Relaxed structures from a DFT study of interstitial H in amorphous In-Sn-Zn oxide (In:Sn:Zn = 4:1:1)

They can include metastable forms and reference structures, such as a clean host or a free molecule. Learned potentials proposed many of the starting structures, and made any amorphous part.

A periodic cell (HIn40O90Sn10Zn10, charge +1), relaxed in r2SCAN:
151
Lattice="12.444 0 0 0 12.444 0 0 0 12.444" pbc="T T T"
O 10.32 8.77 0.181
In 3.677 11.377 0.265
In 0.407 1.831 0.459
O 6.04 7.35 0.486
O 0.613 6.744 0.742
In 11.61 10.567 0.65
O 3.542 9.37 0.786
In 7.147 3.094 0.886
O 11.363 0.246 0.987
O 9.977 5.649 1.025
O 7.269 10.409 0.988
Zn 10.502 3.804 1.144
In 4.858 5.653 1.11
In 8.021 6.39 1.139
In 1.558 4.918 1.173
O 9.063 2.474 1.422
In 2.011 8.117 1.404
In 5.539 9.171 1.43
Zn 8.922 9.506 1.521
In 3.949 1.881 1.683
O 0.799 9.885 1.701
O 1.905 1.152 1.837
O 12.34 3.451 1.794
O 3.532 3.967 1.851
O 4.947 11.412 1.958
In 6.815 12.341 1.955
O 6.017 1.847 2.061
O 6.846 4.873 2.09
O 3.551 6.856 2.209
O 7.967 8.033 2.37
O 10.456 10.288 2.478
O 8.707 0.027 2.755
Zn 10.681 12.276 2.838
Zn 8.766 1.952 3.256
O 1.355 5.247 3.284
O 1.605 8.161 3.638
O 5.437 9.131 3.557
O 2.607 11.149 3.631
O 3.944 1.036 3.739
Sn 0.951 10.063 3.731
O 0.061 12.028 3.686
Sn 1.941 0.635 3.762
O 10.268 3.356 3.778
H 9.821 4.215 3.803
In 12.398 3.767 3.877
In 3.159 4.309 3.96
O 5.735 6.512 4.061
Zn 10.181 9.229 4.064
In 4.655 11.135 4.088
In 3.81 7.573 4.158
Sn 7.113 7.983 4.27
O 6.508 12.303 4.263
O 1.724 2.665 4.438
O 5.089 3.708 4.405
Sn 6.787 4.812 4.465
O 8.345 6.213 4.471
O 7.672 2.909 4.598
O 8.293 9.538 4.58
Zn 0.588 6.73 4.704
O 10.037 0.69 4.77
In 5.667 1.761 4.837
O 11.212 7.869 4.934
In 8.475 11.617 4.872
O 11.82 5.202 5.257
O 3.165 5.903 5.276
O 3.516 9.092 5.545
O 10.406 10.657 5.566
In 10.032 6.245 5.75
O 0.574 10.052 5.718
O 1.514 0.28 5.767
In 9.93 2.455 5.822
In 11.814 12.223 5.792
O 12.003 2.19 6.016
O 4.683 11.53 6.197
O 6.441 8.185 6.271
O 6.828 5.013 6.549
O 3.465 1.89 6.639
Sn 1.499 2.239 6.567
O 9.612 4.291 6.66
O 1.127 7.017 6.704
Zn 4.967 9.459 6.692
In 11.192 9.135 6.753
O 6.146 1.83 6.93
In 1.968 8.889 6.928
O 7.999 11.471 6.966
O 1.336 4.119 7.128
O 9.435 7.957 7.077
Zn 11.78 4.407 7.215
Sn 2.609 5.724 7.226
In 2.992 12.224 7.258
O 8.934 1.688 7.531
In 7.72 3.411 7.535
O 4.297 4.748 7.608
In 7.828 9.283 7.633
In 5.709 6.431 7.686
In 6.135 12.272 7.689
O 11.216 12.296 7.823
O 11.143 6.09 7.961
O 3.712 7.364 7.96
In 4.546 2.795 8.172
O 1.493 1.045 8.329
O 0.114 9.026 8.303
O 5.904 10.163 8.257
O 2.634 10.362 8.288
Sn 9.269 12.326 8.455
In 9.3 6.638 8.835
O 7.37 7.487 8.773
O 9.506 10.276 8.825
O 4.34 0.215 8.925
O 11.857 3.185 9.025
O 8.622 4.656 9.22
O 1.831 5.695 9.23
In 0.07 7.03 9.228
In 12.029 1.065 9.332
O 6.378 3.024 9.326
O 7.444 12.346 9.563
In 4.37 10.411 9.714
O 3.159 2.962 9.828
O 5.537 5.894 9.855
In 1.138 10.019 9.946
O 9.992 1.027 10.047
In 1.02 4 10.151
O 10.545 7.708 10.192
In 10.226 3.725 10.337
In 3.303 6.958 10.256
In 2.782 0.927 10.361
Zn 7.265 1.631 10.45
O 1.467 8.058 10.511
O 4.627 8.507 10.478
Sn 6.926 4.62 10.553
Sn 9.969 9.592 10.695
O 11.729 5.329 10.76
In 6.514 7.707 10.781
O 7.888 9.322 10.849
O 2.632 11.212 10.843
O 0.787 1.014 11.01
O 11.843 10.445 10.984
O 8.173 3.187 11.367
Zn 3.71 3.876 11.439
O 7.925 6.161 11.441
O 5.409 11.039 11.425
Sn 7.369 11.185 11.472
O 9.409 11.275 11.792
O 10.996 2.692 11.967
O 3.319 5.724 12.002
O 1.674 3.491 12.064
O 5.617 4.036 12.105
O 3.815 0.994 12.237
In 11.194 6.811 12.237
O 7.474 0.661 12.265
In 9.699 0.981 12.257

A periodic cell (HIn40O90Sn10Zn10, charge +1), relaxed in HSE06:
151
Lattice="12.444 0 0 0 12.444 0 0 0 12.444" pbc="T T T"
O 10.334 8.762 0.174
In 3.717 11.355 0.235
In 0.397 1.838 0.455
O 6.032 7.368 0.488
O 0.639 6.755 0.729
In 11.615 10.557 0.65
O 3.55 9.376 0.807
In 7.136 3.119 0.892
O 11.358 0.238 0.978
O 9.968 5.662 1.006
O 7.26 10.412 0.98
Zn 10.479 3.807 1.137
In 4.851 5.666 1.087
In 8.011 6.393 1.138
In 1.555 4.918 1.163
O 9.039 2.483 1.428
In 2.02 8.123 1.432
In 5.543 9.168 1.452
Zn 8.915 9.501 1.51
In 3.929 1.88 1.677
O 0.794 9.882 1.718
O 12.325 3.471 1.776
O 3.527 3.97 1.84
O 1.873 1.212 1.874
In 6.828 12.352 1.939
O 5.999 1.836 2
O 4.963 11.422 1.952
O 6.826 4.895 2.073
O 3.57 6.869 2.212
O 7.966 8.022 2.376
O 10.456 10.281 2.461
O 8.699 0.034 2.78
Zn 10.68 12.258 2.838
Zn 8.767 1.961 3.267
O 1.365 5.243 3.262
O 1.612 8.176 3.638
O 5.441 9.143 3.568
O 2.621 11.178 3.644
O 3.933 1.072 3.737
Sn 0.981 10.082 3.731
O 0.07 12.026 3.701
Sn 1.938 0.655 3.777
O 10.29 3.319 3.811
In 12.403 3.788 3.849
H 9.84 4.17 3.854
In 3.152 4.295 3.949
O 5.743 6.527 4.095
Zn 10.177 9.237 4.062
In 4.672 11.165 4.069
In 3.814 7.552 4.168
Sn 7.117 7.996 4.278
O 6.505 12.334 4.265
O 5.085 3.721 4.401
O 1.693 2.673 4.46
Sn 6.777 4.827 4.49
O 8.33 6.222 4.497
O 8.287 9.559 4.548
O 7.65 2.938 4.58
Zn 0.585 6.74 4.71
O 10.034 0.679 4.797
In 5.669 1.781 4.839
O 11.198 7.86 4.937
In 8.469 11.623 4.881
O 11.81 5.201 5.235
O 3.15 5.88 5.268
O 3.514 9.046 5.559
O 10.414 10.648 5.573
In 10.027 6.24 5.748
O 0.579 10.039 5.698
O 1.511 0.284 5.772
In 11.812 12.214 5.803
In 9.954 2.433 5.857
O 11.999 2.166 6.098
O 4.676 11.521 6.182
O 6.469 8.204 6.273
Sn 1.493 2.232 6.589
O 9.607 4.283 6.645
O 6.819 5.003 6.566
O 3.449 1.885 6.662
O 1.148 7.014 6.707
In 11.192 9.121 6.736
Zn 4.983 9.466 6.663
O 6.133 1.821 6.927
In 1.959 8.892 6.915
O 8 11.473 6.97
O 1.341 4.114 7.125
O 9.44 7.957 7.083
Zn 11.792 4.413 7.202
Sn 2.616 5.712 7.223
In 2.994 12.222 7.255
O 8.921 1.689 7.541
In 7.729 3.415 7.542
O 4.292 4.734 7.609
In 5.71 6.418 7.706
In 7.829 9.28 7.653
In 6.133 12.268 7.682
O 11.202 12.3 7.83
O 11.145 6.086 7.964
O 3.727 7.324 7.968
In 4.551 2.793 8.172
O 5.906 10.171 8.245
O 1.485 1.031 8.335
O 0.104 9.025 8.283
O 2.627 10.354 8.271
Sn 9.264 12.321 8.461
In 9.307 6.646 8.834
O 7.379 7.485 8.776
O 9.483 10.281 8.847
O 4.332 0.19 8.916
O 11.86 3.19 9.057
O 8.647 4.667 9.237
O 1.823 5.689 9.224
In 0.068 7.036 9.212
In 12.021 1.075 9.33
O 6.397 3.035 9.312
O 7.447 12.344 9.557
In 4.373 10.406 9.694
O 3.178 2.934 9.833
O 5.563 5.886 9.847
In 1.138 10.014 9.93
O 9.995 1 10.047
In 1.011 4.019 10.16
In 3.297 6.967 10.236
O 10.544 7.711 10.186
In 2.768 0.913 10.36
Zn 7.283 1.63 10.445
In 10.238 3.752 10.354
O 1.472 8.056 10.461
O 4.633 8.501 10.452
Sn 6.937 4.618 10.553
Sn 9.974 9.585 10.698
O 11.725 5.341 10.775
In 6.513 7.704 10.783
O 2.638 11.195 10.824
O 7.893 9.311 10.862
O 0.777 1.023 11.009
O 11.856 10.41 10.992
O 8.163 3.19 11.372
Zn 3.719 3.89 11.416
O 5.424 11.045 11.391
O 7.898 6.159 11.456
Sn 7.38 11.173 11.465
O 9.414 11.255 11.788
O 10.974 2.684 11.967
O 3.334 5.735 11.974
O 1.659 3.507 12.055
O 5.622 4.046 12.094
In 11.206 6.816 12.248
O 7.503 0.635 12.256
O 3.76 0.964 12.255
In 9.701 0.97 12.25

A periodic cell (HIn40O90Sn10Zn10, charge -1), relaxed in r2SCAN:
151
Lattice="12.444 0 0 0 12.444 0 0 0 12.444" pbc="T T T"
In 3.738 11.475 0.245
O 5.988 7.285 0.32
O 10.245 8.861 0.322
In 0.379 1.862 0.423
In 7.078 3.076 0.783
In 11.519 10.659 0.794
O 0.57 6.786 0.853
O 3.671 9.503 0.879
O 9.827 5.723 0.983
O 11.307 0.308 1.105
In 1.528 4.929 1.068
In 4.801 5.602 1.059
In 7.891 6.422 1.052
In 2.067 8.188 1.088
O 7.211 10.588 1.107
Zn 10.449 3.916 1.197
In 5.662 9.07 1.352
O 8.991 2.653 1.466
O 12.316 3.556 1.647
O 0.815 9.9 1.603
Zn 8.88 9.618 1.685
In 3.902 1.743 1.778
O 3.474 3.902 1.799
O 1.781 1.192 1.926
In 6.841 0.063 2.027
O 6.708 4.906 2.014
O 4.789 11.924 1.984
O 5.98 1.986 2.14
O 3.542 6.916 2.051
O 7.715 8.147 2.24
O 10.388 10.333 2.696
O 8.718 0.266 2.994
Zn 10.754 0.122 3.117
O 1.304 5.158 3.203
Zn 8.85 2.28 3.321
H 10.339 4.754 3.404
O 1.677 8.139 3.479
O 5.463 9.251 3.463
Sn 1.029 10.007 3.631
In 12.132 3.788 3.733
O 2.599 11.213 3.655
O 0.063 11.854 3.759
Sn 1.767 0.641 3.863
O 3.737 1.254 3.88
O 10.779 2.15 3.856
In 3.004 4.137 3.938
O 5.606 6.589 4.034
In 4.609 11.137 4.047
In 3.697 7.531 4.064
O 8.169 6.262 4.208
Sn 7.034 8.029 4.206
O 6.41 12.322 4.239
Sn 6.659 4.859 4.336
Zn 10.305 9.187 4.302
O 4.977 3.759 4.417
Zn 0.684 6.596 4.477
O 1.423 2.646 4.571
O 7.565 3.001 4.559
O 11.283 7.537 4.599
O 8.333 9.517 4.661
In 5.6 1.812 4.8
In 8.335 11.627 4.827
In 9.998 5.786 5.109
O 3.047 5.817 5.198
O 10.214 12.418 5.271
O 12.004 5.033 5.417
O 3.627 9.067 5.489
O 0.697 9.838 5.639
O 1.361 0.249 5.898
In 10.207 2.008 5.89
In 11.858 11.44 6.147
O 6.522 8.213 6.214
O 4.659 11.561 6.157
O 10.494 9.777 6.251
O 9.662 4.026 6.401
O 6.855 5.052 6.427
O 1.159 7.094 6.474
O 3.413 1.938 6.642
Sn 1.437 2.242 6.664
O 9.492 7.321 6.738
In 11.597 8.004 6.742
Zn 5.072 9.5 6.666
O 6.137 1.796 6.862
O 11.933 2.291 6.919
O 7.996 11.358 6.931
In 2.148 8.879 6.981
Sn 2.605 5.753 7.186
In 8.366 9.159 7.161
In 7.805 3.375 7.266
Zn 11.727 4.367 7.298
In 3.006 12.271 7.256
O 8.882 1.521 7.475
O 1.455 4.088 7.471
O 4.332 4.816 7.573
In 5.796 6.492 7.571
In 6.143 12.237 7.697
O 3.71 7.418 7.862
O 11.268 12.13 8.047
In 4.603 2.833 8.123
O 11.431 6.164 8.139
O 5.825 10.206 8.266
O 2.588 10.438 8.318
O 1.528 1.069 8.444
O 0.342 8.803 8.438
Sn 9.273 12.188 8.462
O 7.553 7.636 8.639
In 9.4 6.592 8.718
O 4.341 0.28 8.91
O 9.389 10.202 8.929
O 6.53 3.09 9.142
O 8.751 4.655 9.138
In 11.949 1.237 9.276
O 11.864 3.357 9.283
O 1.91 5.883 9.264
O 7.442 12.358 9.577
O 5.625 5.997 9.71
In 0.126 7.05 9.698
In 4.369 10.47 9.707
O 3.252 2.977 9.803
In 1.292 3.99 9.927
O 9.854 1.064 10.023
In 1.128 10.025 10.033
Zn 7.755 1.752 10.141
In 2.697 0.934 10.323
In 3.427 6.964 10.297
O 10.479 7.736 10.266
Sn 6.962 4.648 10.422
In 10.292 3.993 10.528
O 4.681 8.553 10.464
In 6.62 7.788 10.595
Sn 9.92 9.605 10.784
O 1.631 8.156 10.925
O 2.651 11.236 10.872
O 0.678 0.949 11.008
O 11.78 5.487 11.017
O 7.863 9.378 11.11
O 11.825 10.36 11.104
O 8.214 3.269 11.319
O 7.935 6.182 11.33
O 5.419 11.128 11.424
Sn 7.365 11.314 11.527
Zn 3.707 3.641 11.597
O 9.408 11.35 11.838
O 10.928 2.712 12.018
O 1.657 3.476 11.951
O 5.638 4.041 11.971
O 3.301 5.641 11.952
O 3.709 1.149 12.202
In 9.697 1.042 12.328
O 7.519 0.765 12.378
In 11.132 6.947 12.435

A periodic cell (HIn40O90Sn10Zn10, charge -1), relaxed in HSE06:
151
Lattice="12.444 0 0 0 12.444 0 0 0 12.444" pbc="T T T"
In 3.76 11.43 0.235
O 10.274 8.861 0.305
In 0.373 1.874 0.422
O 5.993 7.326 0.354
In 7.072 3.116 0.79
O 0.608 6.796 0.817
In 11.535 10.649 0.788
O 3.67 9.47 0.886
O 9.828 5.751 0.99
O 11.305 0.294 1.085
In 1.516 4.923 1.066
In 4.808 5.635 1.055
In 7.889 6.439 1.064
O 7.224 10.582 1.099
Zn 10.426 3.926 1.199
In 2.076 8.176 1.238
In 5.668 9.095 1.392
O 8.968 2.659 1.463
O 12.306 3.563 1.639
O 0.811 9.899 1.638
Zn 8.894 9.611 1.677
In 3.879 1.758 1.751
O 3.461 3.915 1.785
O 1.765 1.236 1.947
In 6.844 0.067 2.01
O 6.696 4.933 2.007
O 4.826 11.857 1.975
O 5.955 1.967 2.056
O 3.558 6.893 2.114
O 7.739 8.141 2.273
O 10.406 10.324 2.689
O 8.706 0.258 2.995
Zn 10.751 0.108 3.114
O 1.291 5.157 3.196
Zn 8.848 2.277 3.319
H 10.331 4.752 3.399
O 1.69 8.168 3.5
O 5.481 9.26 3.494
Sn 1.046 10.043 3.649
In 12.131 3.775 3.727
O 2.614 11.233 3.666
O 3.753 1.251 3.849
O 0.084 11.878 3.758
Sn 1.781 0.658 3.868
O 10.769 2.155 3.87
In 2.998 4.151 3.917
In 4.628 11.163 4.035
O 5.617 6.597 4.08
In 3.707 7.513 4.114
O 8.156 6.254 4.247
Sn 7.044 8.03 4.228
O 6.413 12.355 4.239
Zn 10.295 9.185 4.309
O 4.965 3.763 4.396
Sn 6.647 4.862 4.363
O 7.529 3.008 4.528
Zn 0.67 6.589 4.486
O 1.442 2.65 4.575
O 11.271 7.526 4.615
O 8.325 9.529 4.671
In 5.59 1.825 4.807
In 8.323 11.635 4.834
In 9.993 5.772 5.11
O 3.032 5.8 5.204
O 10.209 12.413 5.264
O 11.989 5.02 5.399
O 3.611 9.041 5.513
O 0.694 9.86 5.63
O 1.371 0.258 5.897
In 10.22 2 5.901
O 4.653 11.56 6.145
O 6.532 8.213 6.23
In 11.839 11.434 6.151
O 10.498 9.773 6.252
O 9.638 4.011 6.387
O 6.833 5.029 6.445
O 1.156 7.082 6.479
O 3.41 1.929 6.661
Sn 1.442 2.233 6.667
In 11.582 7.997 6.741
Zn 5.074 9.502 6.655
O 9.493 7.329 6.754
O 6.125 1.791 6.864
O 11.945 2.318 6.898
O 7.993 11.361 6.934
In 2.126 8.87 6.98
Sn 2.605 5.747 7.191
In 8.372 9.165 7.178
In 7.805 3.366 7.275
Zn 11.743 4.367 7.283
In 3.007 12.265 7.256
O 8.878 1.52 7.461
O 1.469 4.078 7.463
O 4.325 4.812 7.578
In 5.799 6.485 7.586
In 6.135 12.233 7.693
O 3.698 7.395 7.864
O 11.251 12.166 8.024
In 4.608 2.842 8.117
O 11.423 6.153 8.131
O 5.807 10.223 8.258
O 2.579 10.43 8.3
O 0.32 8.803 8.403
O 1.524 1.072 8.451
Sn 9.263 12.205 8.465
O 7.564 7.646 8.65
In 9.403 6.602 8.727
O 4.33 0.258 8.909
O 9.396 10.229 8.931
O 6.541 3.101 9.136
O 8.777 4.671 9.17
In 11.955 1.221 9.295
O 11.883 3.334 9.3
O 1.907 5.851 9.263
O 7.442 12.357 9.572
O 5.664 5.988 9.694
In 0.118 7.033 9.67
In 4.367 10.46 9.7
O 3.27 2.952 9.809
In 1.316 3.952 9.894
O 9.865 1.053 10.02
In 1.124 10.009 10.007
Zn 7.714 1.74 10.18
O 10.484 7.757 10.24
In 2.707 0.912 10.332
In 3.389 6.993 10.286
Sn 6.981 4.652 10.424
O 4.688 8.536 10.427
In 10.311 3.985 10.525
In 6.62 7.785 10.603
O 1.604 8.137 10.817
Sn 9.935 9.611 10.772
O 2.653 11.205 10.859
O 0.694 0.973 11.015
O 11.735 5.51 11.012
O 7.88 9.371 11.094
O 11.839 10.361 11.095
O 8.2 3.27 11.327
O 7.905 6.187 11.359
O 5.434 11.104 11.41
Sn 7.378 11.291 11.52
Zn 3.712 3.733 11.554
O 9.414 11.336 11.824
O 1.659 3.509 11.934
O 3.331 5.688 11.948
O 10.911 2.707 12.022
O 5.644 4.064 11.962
O 3.672 1.067 12.226
O 7.542 0.736 12.35
In 9.7 1.027 12.315
In 11.144 6.95 12.439

A periodic cell (HIn40O90Sn10Zn10, charge +1), relaxed in r2SCAN:
151
Lattice="12.444 0 0 0 12.444 0 0 0 12.444" pbc="T T T"
O 10.314 8.815 0.217
In 3.701 11.394 0.261
O 5.996 7.412 0.424
In 0.382 1.853 0.469
O 0.657 6.803 0.693
In 11.617 10.546 0.703
O 3.562 9.415 0.849
In 7.02 3.229 0.917
O 11.492 0.191 0.973
Zn 10.621 4.09 1.017
O 7.323 10.477 0.996
In 1.607 4.968 1.113
In 4.815 5.716 1.093
O 9.977 5.906 1.078
In 7.963 6.464 1.08
In 2.031 8.147 1.44
In 5.595 9.216 1.454
Zn 8.908 9.485 1.548
O 12.386 3.599 1.645
In 3.93 1.908 1.665
O 0.759 9.841 1.78
O 1.889 1.219 1.871
O 8.883 3.562 1.863
O 3.531 3.987 1.872
O 5.034 11.486 1.915
In 6.93 12.439 1.887
O 8.935 0.684 1.953
O 6.007 1.903 2.065
O 6.668 5.046 2.073
O 3.555 6.898 2.241
O 7.795 8.091 2.339
H 8.767 4.307 2.467
O 10.338 10.414 2.511
Zn 10.681 12.395 2.849
O 1.355 5.274 3.233
Zn 8.915 2.111 3.269
O 5.422 9.177 3.59
O 2.648 11.164 3.581
O 3.98 1.041 3.741
O 1.616 8.162 3.7
Sn 1.945 0.646 3.775
In 12.36 3.843 3.755
Sn 1.004 10.077 3.782
O 0.069 12.02 3.751
O 10.57 2.952 3.858
In 3.112 4.307 3.974
In 4.717 11.227 4.007
Zn 10.249 9.261 4.053
O 6.711 12.331 4.107
O 5.66 6.549 4.237
In 3.77 7.591 4.202
Sn 7.078 8 4.295
O 8.288 6.232 4.437
O 1.637 2.655 4.48
O 5.038 3.732 4.461
Sn 6.727 4.846 4.534
O 9.819 0.54 4.605
O 7.64 2.978 4.558
O 8.335 9.501 4.552
Zn 0.627 6.702 4.744
In 5.752 1.788 4.768
O 11.197 7.842 4.917
In 8.465 11.504 5.046
O 11.854 5.199 5.287
O 2.961 5.928 5.278
O 3.502 9.091 5.605
O 10.422 10.611 5.645
In 10.004 6.156 5.662
O 1.617 0.212 5.765
In 10.068 2.343 5.767
O 0.585 10.03 5.754
In 11.904 12.084 5.898
O 4.8 11.549 6.122
O 6.464 8.211 6.305
O 11.992 1.799 6.353
O 3.479 1.877 6.643
Sn 1.507 2.178 6.588
O 9.673 4.205 6.644
O 6.875 5 6.601
Zn 5.009 9.511 6.647
In 11.164 9.033 6.766
O 6.186 1.808 6.884
O 1.06 7.011 6.863
In 1.981 8.863 6.983
O 1.28 4.056 7.143
O 9.428 7.846 7.093
O 7.988 11.383 7.055
In 3.079 12.201 7.232
Zn 11.735 4.377 7.258
Sn 2.557 5.664 7.258
O 8.981 1.57 7.43
In 7.799 3.337 7.488
O 4.288 4.724 7.506
In 5.683 6.407 7.683
In 7.826 9.213 7.718
In 6.163 12.271 7.724
O 3.667 7.302 7.973
O 11.238 12.086 7.955
In 4.581 2.795 8.14
O 11.151 6.019 8.069
O 1.549 0.962 8.35
O 0.084 9.082 8.308
O 5.888 10.146 8.274
O 2.642 10.369 8.29
Sn 9.287 12.281 8.507
O 7.372 7.413 8.796
O 4.377 0.183 8.922
In 9.308 6.55 8.882
O 9.474 10.203 8.859
O 11.81 3.164 9.045
In 0.118 7.071 9.128
In 12.04 1.058 9.245
O 8.622 4.555 9.237
O 6.406 2.978 9.301
O 1.797 5.633 9.273
O 7.457 12.329 9.556
In 4.343 10.399 9.709
O 3.207 2.949 9.783
O 5.493 5.85 9.826
In 1.116 10.058 9.94
O 9.975 1.105 10.047
In 0.926 3.977 10.21
In 3.272 6.941 10.242
O 10.581 7.67 10.221
In 2.76 0.948 10.339
In 10.159 3.544 10.392
O 1.464 8.073 10.442
O 4.588 8.488 10.445
Zn 7.201 1.615 10.488
Sn 6.904 4.591 10.525
Sn 9.979 9.555 10.713
In 6.47 7.693 10.758
O 2.605 11.244 10.85
O 7.882 9.274 10.88
O 0.746 1.177 10.963
O 11.622 5.133 10.964
O 11.845 10.414 11.027
Zn 3.685 3.893 11.389
O 7.889 6.141 11.406
O 5.396 10.972 11.424
Sn 7.348 11.153 11.439
O 8.096 3.182 11.483
O 9.386 11.269 11.698
O 3.281 5.75 12.013
O 1.741 3.479 12.051
O 5.553 4.075 12.064
O 7.39 0.639 12.183
O 3.793 0.998 12.232
O 10.782 2.61 12.173
In 11.239 6.862 12.202
In 9.688 0.825 12.326

A periodic cell (HIn40O90Sn10Zn10, charge +1), relaxed in HSE06:
151
Lattice="12.444 0 0 0 12.444 0 0 0 12.444" pbc="T T T"
O 10.31 8.848 0.219
In 3.739 11.35 0.236
O 5.989 7.413 0.431
In 0.36 1.818 0.459
O 0.672 6.795 0.634
In 11.632 10.54 0.703
Zn 10.656 4.149 0.846
In 7.004 3.265 0.933
O 3.574 9.394 0.866
O 11.48 0.157 1.003
O 7.312 10.479 0.975
In 1.58 4.934 1.095
In 4.796 5.715 1.065
In 7.937 6.47 1.119
O 9.95 5.967 1.179
In 2.035 8.127 1.444
In 5.609 9.205 1.476
Zn 8.894 9.5 1.535
O 12.366 3.58 1.624
In 3.902 1.905 1.664
O 8.909 3.565 1.782
O 3.491 3.982 1.849
O 0.759 9.818 1.783
In 6.912 0.001 1.868
O 1.852 1.275 1.917
O 5.043 11.464 1.916
O 8.909 0.673 1.979
O 5.983 1.901 2.009
O 6.641 5.059 2.101
O 3.551 6.877 2.246
H 8.871 4.315 2.384
O 7.76 8.117 2.351
O 10.338 10.406 2.5
Zn 10.674 12.369 2.868
Zn 8.93 2.153 3.242
O 1.327 5.257 3.2
O 5.42 9.186 3.604
O 2.656 11.189 3.6
O 3.977 1.056 3.737
In 12.338 3.835 3.732
O 1.63 8.177 3.69
Sn 1.944 0.666 3.799
Sn 1.027 10.094 3.765
O 0.086 12.015 3.767
O 10.514 3.05 3.908
In 3.077 4.303 3.962
Zn 10.223 9.276 4.046
In 4.727 11.246 3.998
O 6.709 12.351 4.098
In 3.761 7.568 4.202
O 5.648 6.571 4.281
Sn 7.064 8.023 4.306
O 5.006 3.749 4.436
O 8.251 6.25 4.419
O 1.619 2.669 4.498
O 7.6 3.006 4.499
Sn 6.698 4.856 4.503
O 9.827 0.563 4.614
O 8.322 9.522 4.572
Zn 0.657 6.689 4.7
In 5.751 1.811 4.751
O 11.184 7.848 4.882
In 8.464 11.532 5.042
O 11.858 5.234 5.273
O 2.869 5.925 5.272
In 9.982 6.154 5.564
O 3.524 9.034 5.621
O 10.434 10.63 5.642
O 0.592 10.018 5.718
O 1.612 0.224 5.781
In 10.074 2.365 5.789
In 11.907 12.103 5.905
O 4.792 11.528 6.109
O 11.999 1.819 6.323
O 6.519 8.207 6.323
Sn 1.498 2.186 6.62
O 9.693 4.261 6.648
O 6.855 4.979 6.574
Zn 5.043 9.501 6.629
O 3.459 1.878 6.658
In 11.182 9.037 6.712
O 6.181 1.793 6.858
O 1.068 7.043 6.94
In 1.983 8.899 6.955
O 8.011 11.402 7.046
O 1.272 4.068 7.147
O 9.54 7.757 7.122
Zn 11.748 4.438 7.225
In 3.089 12.217 7.233
Sn 2.556 5.658 7.277
O 8.974 1.611 7.425
In 7.804 3.366 7.494
O 4.278 4.712 7.491
In 5.703 6.379 7.692
In 7.863 9.183 7.742
In 6.17 12.253 7.701
O 3.694 7.257 7.982
O 11.231 12.147 7.957
In 4.618 2.789 8.112
O 0.066 9.174 8.278
O 5.929 10.13 8.254
O 2.65 10.373 8.262
O 1.542 0.978 8.367
O 11.274 5.866 8.392
Sn 9.285 12.3 8.492
O 7.443 7.383 8.803
O 4.397 0.118 8.894
In 9.381 6.511 8.914
O 9.474 10.21 8.852
O 11.785 3.138 9.135
In 0.186 7.199 9.064
In 12.06 1.054 9.313
O 6.449 2.985 9.272
O 8.621 4.549 9.253
O 1.794 5.637 9.315
O 7.463 12.319 9.537
In 4.373 10.39 9.674
O 3.415 2.833 9.81
O 5.533 5.842 9.807
In 1.133 10.116 9.925
O 9.954 1.097 10.031
In 3.298 6.966 10.226
In 0.672 4.203 10.305
O 10.615 7.684 10.256
In 2.769 0.943 10.359
In 10.059 3.404 10.39
O 1.526 8.136 10.368
O 4.644 8.479 10.409
Zn 7.174 1.591 10.482
Sn 6.907 4.579 10.531
Sn 9.996 9.562 10.7
In 6.508 7.674 10.758
O 2.659 11.222 10.82
O 7.905 9.265 10.874
O 0.761 0.993 11.027
O 11.865 10.386 11.033
Zn 3.651 3.938 11.314
O 11.388 5.009 11.27
O 5.415 10.973 11.39
Sn 7.359 11.136 11.42
O 8.061 3.153 11.484
O 7.868 6.113 11.453
O 9.391 11.263 11.671
O 1.667 3.504 11.962
O 3.283 5.761 11.982
O 5.557 4.105 12.07
O 7.401 0.602 12.173
O 10.768 2.507 12.167
O 3.741 0.945 12.281
In 11.184 6.905 12.267
In 9.663 0.779 12.377
